Ba3Bi2 [R-3c, no. 167] by MACE-MPA-0 (machine-learned potential) -> volume per atom 56.1 A^3/atom
Ba2CuAuAs2 [C2/m, no. 12] by MACE-MPA-0 (machine-learned potential) -> volume per atom 27.0 A^3/atom
C52H46O4 [P-1], at 2 GPa by M06-2X -> theoretical band gap 4.76 eV
InAl3BAs5 [R3m], +1.5% shear strain between [11-20] and [1-100] by HSE06 hybrid DFT -> theoretical direct band gap 0.205 eV
TiNi4Al5 [P4/mmm], -2% biaxial strain in the (001) plane by HSE12 -> theoretical band gap 0.00 eV
KAlSiO4 [I-4, no. 82], -1.5% biaxial strain in the (001) plane by DFT (PBEsol) -> CBM effective mass 0.50 m₀
NbS [P-6m2, no. 187], -2% biaxial strain in the (10-10) plane by DFT-LDA -> N(E) within ~0.2 eV of EF 0.596 states/eV per atom, average Fermi velocity 5.752 10⁵ m/s
MnAu3Al [P21/m] by SevenNet-0 (machine-learned potential) -> lowest optical-branch frequency at the BZ center (negative for an imaginary mode) 30.52 cm^-1